First-principles data

1. BaCuS3 [P21], (0 0 1) slab, terminated by S over S and Ba: r2SCAN+rVV10 scalar surface stress ½ Tr f (positive if tensile) 0.4 N/m
2. SrRu2P2 [I4/mmm], (103) surface, ending in Ru over P: DFT (r2SCAN) scalar surface stress ½ Tr f (positive if tensile) 1.2 N/m
3. ZrSi2 [Fddd], (1 1 1) slab, terminated by Si over Si and Zr: DFT (r2SCAN) scalar surface stress ½ Tr f (positive if tensile) 0.0 N/m
4. MnB4 [Pnnm], (0 1 0) slab, terminated by B over B and Mn: DFT (r2SCAN) scalar surface stress ½ Tr f (positive if tensile) 5.4 N/m
5. BaMn2Bi2 [I4/mmm], (1 0 1) slab, terminated by Bi over Mn: r2SCAN+rVV10 scalar surface stress ½ Tr f (positive if tensile) 0.0 N/m
6. AgMg2InSe4 [Cm], (0 1 0) slab, terminated by AgMg2InSe4 over AgMg2InSe4: r2SCAN+rVV10 scalar surface stress ½ Tr f (positive if tensile) 0.4 N/m
7. Co4Ga [I4/m], (1 2 1) slab, terminated by Co4Ga over Co4Ga: DFT (r2SCAN) scalar surface stress ½ Tr f (positive if tensile) 3.6 N/m
8. Ba2As [I4/mmm], (0 0 1) slab, terminated by Ba over As: r2SCAN+rVV10 scalar surface stress ½ Tr f (positive if tensile) 1.0 N/m
9. SmTe2 [P4/nmm], (1 0 0) slab, terminated by SmTe2 over SmTe2: r2SCAN+rVV10 scalar surface stress ½ Tr f (positive if tensile) 0.8 N/m
10. In2AlAs3 [I-4m2], (1 1 6) slab, terminated by In2AlAs3 over In2AlAs3: r2SCAN+rVV10 scalar surface stress ½ Tr f (positive if tensile) 0.6 N/m
11. Ba8NiPdAu2 [P2/m], (010) surface, ending in half a plane of Ba2Pd over Ba2Au: DFT (r2SCAN) scalar surface stress ½ Tr f (positive if tensile) 0.2 N/m
12. vacancy-ordered double perovskite Cs2PtCl6, (1 1 1) slab, terminated by Cs over 3 Cl: r2SCAN+rVV10 scalar surface stress ½ Tr f (positive if tensile) 0.1 N/m